CdZn2BeTe4 (space group Pmn21) / G0W0 with spin-orbit coupling / calculated energy band gap 2.59 eV